Compound & Method & Hirshfeld atomic charge q(Ir) in the product [e] \\
\hline
the gas-phase oxidative addition IrH(PF3)3 + CH4 → IrH2(CH3)(PF3)3 & ωB97X-D3(BJ) & -0.12 \\